With optPBE-vdW, we obtain for Te replacing Cl in a sheet of RuTlOCl4 (1 in 16) a density of states N(E) averaged over approximately EF ± 0.4 eV of 0.373 states/eV per atom.
Calculations on tetragonal ordered TiTa0.5Nb0.5Te in P4mm with vdW-DF-cx yield a density of states N(E) averaged over approximately EF ± 0.4 eV of 0.739 states/eV per atom.
With SOGGA, we obtain for Ti5Al2C3 MAX phase a density of states N(E) averaged over approximately EF ± 0.4 eV of 0.351 states/eV per atom.
With r2SCAN+SOC, we obtain for Zn replacing Pd (11-fold site) in tetragonal palladium gold arsenide (Pd5AuAs) in P4/mmm (1 in 20) a density of states N(E) averaged over approximately EF ± 0.4 eV of 0.467 states/eV per atom.
Calculations on W replacing In in rocksalt indium(III) phosphide in Fm-3m (6.25% W) with r2SCAN+SOC yield a density of states N(E) averaged over approximately EF ± 0.4 eV of 0.344 states/eV per atom.
With DFT-PBEsol, we obtain for Hf replacing Pt in fluorite-type PtIn2 (1 in 8) a density of states N(E) averaged over approximately EF ± 0.4 eV of 0.434 states/eV per atom.
Calculations on cubic Co6BSnPb in F-43m with DFT-PBEsol yield a density of states N(E) averaged over approximately EF ± 0.4 eV of 1.267 states/eV per atom, a spin polarisation of the electronic states near the Fermi level of -32.22 %, a VRH shear modulus G of 89.47 GPa, a Hill-averaged Young's modulus of 233.0 GPa, a maximum atom-resolved spin moment of 0.507 Bohr magnetons and a ΔH_mix relative to Co6BSn2 (Fm-3m) and Co6BPb2 (Fm-3m) of 5.276 meV per atom.
With DFT-r2SCAN, we obtain for vanadium replacing Nb (site 1 of 2) in monoclinic niobium tungsten sulfide (NbWS4) in Cm (1 in 6) a density of states N(E) averaged over approximately EF ± 0.4 eV of 0.195 states/eV per atom, a spin polarisation of the electronic states near the Fermi level of -43.51 %, a net spin magnetization integrated over the cell of 5.168 Bohr magnetons and a maximum atom-resolved spin moment of 1.316 Bohr magnetons.
Calculations on a 2D sheet of titanium vanadium selenide (TiV2Se6) with DFT-r2SCAN yield a density of states N(E) averaged over approximately EF ± 0.4 eV of 0.369 states/eV per atom, a spin polarisation of the electronic states near the Fermi level of 45.87 % and a maximum atom-resolved spin moment of 1.240 Bohr magnetons.
Calculations on Hf replacing Ta in tetragonal intermetallic TaCu3Zn2 in P4/mmm (1 in 4) with vdW-DF3-opt2 yield a density of states N(E) averaged over approximately EF ± 0.4 eV of 0.437 states/eV per atom.
Calculations on As replacing O in B1 cadmium(II) oxide (1 in 16) with BLYP yield a density of states N(E) averaged over approximately EF ± 0.4 eV of 0.241 states/eV per atom.
With MVS, we obtain for Ti replacing Mo (next to 5 Ge and 4 Si) in monoclinic TaMo3Si2Ge6 in Pm (1 in 6) a density of states N(E) averaged over approximately EF ± 0.4 eV of 0.323 states/eV per atom.
Calculations on a neutral La vacancy (site 2 of 2) in La6NSe3S2 in C2/m (36-atom cell) with DFT-PBEsol yield a density of states N(E) averaged over approximately EF ± 0.4 eV of 0.422 states/eV per atom.
Calculations on Sb substituting for Sn in La5AuSn2 in Pbam (25% Sb) with DFT-HSE06 yield a density of states N(E) averaged over approximately EF ± 0.4 eV of 0.771 states/eV per atom.
Calculations on Ta substituting for Ti (15-fold site) in Ti2Nb4Co7 in R3m (1 in 8) with DFT-PBEsol yield a density of states N(E) averaged over approximately EF ± 0.4 eV of 1.247 states/eV per atom, a spin polarisation of the electronic states near the Fermi level of -5.03 % and a maximum atom-resolved spin moment of 0.726 Bohr magnetons.
Calculations on the neutral La vacancy (next to 10 La and 2 Mg) in cubic intermetallic MgLa7 in Fm-3m (32-atom cell) with r2SCAN+SOC yield a density of states N(E) averaged over approximately EF ± 0.4 eV of 1.331 states/eV per atom.
Calculations on Sc substituting for Ca in CaPtSiGe2 in I4mm (1 in 5) with r2SCAN+SOC yield a density of states N(E) averaged over approximately EF ± 0.4 eV of 0.287 states/eV per atom.
With DFT-r2SCAN, we obtain for Ni replacing Pt (next to 6 Pt and 6 Sc) in orthorhombic intermetallic ScPt2 in Fddd (1 in 16) a density of states N(E) averaged over approximately EF ± 0.4 eV of 0.349 states/eV per atom.
Calculations on BaMn3As3 in P63/m with optB88-vdW yield a density of states N(E) averaged over approximately EF ± 0.4 eV of 0.788 states/eV per atom, a spin polarisation of the electronic states near the Fermi level of 28.13 % and a maximum atom-resolved spin moment of 0.373 Bohr magnetons.
Calculations on Zr3PdNiCuAl3 in P-6 with HISS yield a density of states N(E) averaged over approximately EF ± 0.4 eV of 0.428 states/eV per atom.
Calculations on Bi replacing Ru in layered perovskite distrontium ruthenate in I4/mmm (1 in 5) with optB88-vdW yield a density of states N(E) averaged over approximately EF ± 0.4 eV of 0.456 states/eV per atom.
With r2SCAN+rVV10, we obtain for Sb replacing Sn in cubic intermetallic Nb6FeSn in Pm-3 (1 in 4) (remark: doubtful: the cells may be in different spin or electronic states, so their differences needn't come from the stated change) a density of states N(E) averaged over approximately EF ± 0.4 eV of 0.920 states/eV per atom.
Calculations on Ge substituting for O in CuO in P42/mmc (12.5% Ge) with DFT-HSE06 yield a density of states N(E) averaged over approximately EF ± 0.4 eV of 0.360 states/eV per atom.
With DFT-r2SCAN, we obtain for monoclinic Y4CSeS2 in P2/m a density of states N(E) averaged over approximately EF ± 0.4 eV of 0.274 states/eV per atom.
Calculations on Co replacing Ni (next to 9 Ni and 3 Pd) in rhombohedral intermetallic PtPdNi2 in R-3m (6.25% Co) with DFT-r2SCAN yield a density of states N(E) averaged over approximately EF ± 0.4 eV of 1.020 states/eV per atom, a spin polarisation of the electronic states near the Fermi level of -44.35 %, a net spin magnetization integrated over the cell of 16.91 Bohr magnetons and a maximum atom-resolved spin moment of 2.124 Bohr magnetons.
Calculations on triclinic Ag3As2O8 in P-1 with HISS yield a density of states N(E) averaged over approximately EF ± 0.4 eV of 0.215 states/eV per atom.
With DFT-r2SCAN, we obtain for rhombohedral Bi2AsSe in R-3m a density of states N(E) averaged over approximately EF ± 0.4 eV of 0.517 states/eV per atom.
Calculations on tetragonal NiGe (nickel germanide) in P4/nmm with DFT-HSE06 yield a density of states N(E) averaged over approximately EF ± 0.4 eV of 0.242 states/eV per atom.
With DFT-PBEsol, we obtain for Ge replacing In (next to 3 As, 2 In and 1 Sb) in triclinic In3AsSb2 in P1 (1 in 18) a density of states N(E) averaged over approximately EF ± 0.4 eV of 0.368 states/eV per atom.
With rVV10, we obtain for neutral H in an interstitial position in hexagonal niobium copper selenide (NbCuSe2) in P6_3mc (32-atom cell) a density of states N(E) averaged over approximately EF ± 0.4 eV of 0.264 states/eV per atom.
With DFT-PBEsol, we obtain for tetragonal intermetallic La9AlSn2 in P4/mmm a density of states N(E) averaged over approximately EF ± 0.4 eV of 1.175 states/eV per atom.
Calculations on C replacing N in tetragonal SrIrBN in P4/nmm (1 in 8) with DFT-r2SCAN yield a density of states N(E) averaged over approximately EF ± 0.4 eV of 0.452 states/eV per atom.